First-principles data

OH-terminated amorphous SiO₂ (4.1 OH nm⁻²), reaction O-H* + AlMe2(OiPr) → O-AlMe2* + iPrOH (AlMe2(OiPr) = isopropoxodimethylaluminium) at a full inhibitor layer of (dimethylamino)trimethylsilane (bound by SiMe3(NMe2) + H* → SiC3H9* + C2H7N; 2.8 per nm²), less one molecule per cell,, 1.45 nm² slab cell, gas phase at 10 Pa
functional: transition-state theory on ωB97M-V//r2SCAN+rVV10
remark: not checked against measurements; from a constrained structure, not a true saddle; one patch of a glass that a learned potential made; the slab has a lower form; the true top may be higher; with estimated vibrations
Arrhenius activation energy at 250 °C, relative to the adsorbed state: 0.33 eV
log10(k/s⁻¹) from the adsorbed state at 250 °C: 9.8
lg(k_rev/s⁻¹), T = 250 °C: 5.7
log10 of the reaction probability at 250 °C: -0.1

amorphous Si₃N₄ with 4.3×10¹⁴ cm⁻² NH₂ and 4.3×10¹⁴ cm⁻² NH, reaction N-H* + MoO2Cl2 → N-MoO2Cl* + HCl at a full inhibitor layer of dichlorodimethylsilane (bound by SiMe2Cl2 + H* → SiC2H6Cl* + HCl; 2.6 per nm²), less one molecule per cell,, 1.16 nm² slab cell, gas phase at 10 Pa
functional: transition-state theory on HSE06-D3(BJ)//r2SCAN+rVV10
remark: not checked against measurements; from a constrained structure, not a true saddle; its edge-sharing tetrahedra may be unusually reactive; one patch of a glass that a learned potential made; the products lie above the transition state; the slab has a lower form; with estimated vibrations
Arrhenius activation energy at 400 °C, relative to the adsorbed state: 0.74 eV
log10(k/s⁻¹) from the adsorbed state at 400 °C: 7.7
log10 of the reaction probability at 400 °C: -1.8

clean ruthenium (0001) surface, reaction [C6H13S]* + RuO4 → [C6H13S]ORuO3* at a full inhibitor layer of hexanethiol (bound by HexSH → C6H13S* + ½ H2; 5.7 per nm²), 1.57 nm² slab cell, gas phase at 10 Pa
functional: transition-state theory on rev-vdW-DF2//r2SCAN+rVV10
remark: not checked against measurements; each molecule is taken to wait as the bound ion; from a constrained structure, not a true saddle; the adsorbed precursor is ionized, so this holds only at about one per cell; the top may be a constrained point on the way into the layer; with estimated vibrations
Arrhenius activation energy at 250 °C, relative to the adsorbed state: 1.01 eV
log10(k/s⁻¹) from the adsorbed state at 250 °C: 2.3

clean molybdenum (110) surface, reaction SiMe3(NHSiMe3) → SiMe3* + NHSiMe3* (SiMe3(NHSiMe3) = hexamethyldisilazane), 1.12 nm² slab cell, gas phase at 10 Pa
functional: transition-state theory on r2SCAN+rVV10
remark: this method missed its lab check on sticking probabilities; from a constrained structure, not a true saddle; with estimated vibrations
Arrhenius activation energy at 250 °C, relative to the adsorbed state: 0.10 eV
log10(A / s⁻¹) for the reaction from the adsorbed state at 250 °C: 13.5
log10(k/s⁻¹) from the adsorbed state at 250 °C: 12.6
lg(k_rev/s⁻¹), T = 250 °C: -1.1
log10 of the site-normalised forward rate (s⁻¹) at 250 °C, reverse step neglected: 4.3

OH-terminated amorphous HfO₂ (6.7 OH nm⁻²), reaction O-H* + HfCl4 → O-HfCl3* + HCl at a full inhibitor layer of acetic acid (bound by AcOH + OH* → C2H3O2* + H2O; 6.7 per nm²), less one molecule per cell,, 1.19 nm² slab cell, gas phase at 10 Pa
functional: transition-state theory on rev-vdW-DF2//r2SCAN+rVV10
remark: not checked against measurements; from a constrained structure, not a true saddle; one patch of a glass that a learned potential made; with estimated vibrations
Arrhenius activation energy at 250 °C, relative to the adsorbed state: 1.71 eV
log10(k/s⁻¹) from the adsorbed state at 250 °C: -3.4
log10 of the reaction probability at 250 °C: -8.3

bare W(110), reaction MoCl5 → MoCl4* + Cl* at a full inhibitor layer of benzaldehyde (bound by benzaldehyde → C7H5O* + ½ H2; 2.0 per nm²), less one molecule per cell,, 1.48 nm² cell, gas at 10 Pa
functional: transition-state theory on optB88-vdW//r2SCAN+rVV10
remark: not checked against measurements; with estimated vibrations
Arrhenius activation energy at 400 °C, relative to the adsorbed state: 0.41 eV
log10(k/s⁻¹) from the adsorbed state at 400 °C: 10.1
lg(k_rev/s⁻¹), T = 400 °C: 9.4
log10 of the site-normalised forward rate (s⁻¹) at 400 °C, reverse step neglected: 4.1

clean copper (111) surface, reaction Hf(OtBu)4 → Hf(OtBu)3* + OtBu* (Hf(OtBu)4 = tetrakis(tert-butoxo)hafnium), 1.48 nm² slab cell, gas phase at 10 Pa
functional: transition-state theory on rev-vdW-DF2//r2SCAN+rVV10
remark: this method missed its lab check on sticking probabilities; crowded by its periodic images
Arrhenius activation energy at 250 °C, relative to the adsorbed state: 0.52 eV
log10(k/s⁻¹) from the adsorbed state at 250 °C: 8.8
lg(k_rev/s⁻¹), T = 250 °C: 2.9
log10 of the site-normalised forward rate (s⁻¹) at 250 °C, reverse step neglected: -0.9

bare TiN(100), reaction MoCl5 → MoCl4* + Cl* at a full inhibitor layer of methanethiol (bound by MeSH → CH3S* + ½ H2; 6.2 per nm²), less one molecule per cell,, 1.78 nm² cell, gas at 10 Pa
functional: transition-state theory on optB88-vdW//r2SCAN+rVV10
remark: not checked against measurements; from a constrained structure, not a true saddle; its electronic state is in doubt; the adsorbed precursor is ionized, so this holds only at about one per cell; the rate leaves out the wait in a deeper state, so may be far too fast; the top may be a constrained point on the way into the layer; with estimated vibrations
Arrhenius activation energy at 400 °C, relative to the adsorbed state: 0.14 eV
log10(k/s⁻¹) from the adsorbed state at 400 °C: 11.1
log10 of the site-normalised forward rate (s⁻¹) at 400 °C, reverse step neglected: 4.1

OH-terminated amorphous Al₂O₃ (7.2 OH nm⁻²), reaction O-H* + HfCl4 → O-HfCl3* + HCl at a full inhibitor layer of ethanol (bound by EtOH + OH* → C2H5O* + H2O; 5.4 per nm²), less one molecule per cell,, 1.11 nm² slab cell, gas phase at 10 Pa
functional: transition-state theory on HSE06-D3(BJ)//r2SCAN+rVV10
remark: not checked against measurements; one patch of a glass that a learned potential made; the slab has a lower form; with estimated vibrations
Arrhenius activation energy at 250 °C, relative to the adsorbed state: 0.91 eV
log10(k/s⁻¹) from the adsorbed state at 250 °C: 4.3
lg(k_rev/s⁻¹), T = 250 °C: 12.3
log10 of the reaction probability at 250 °C: 0.0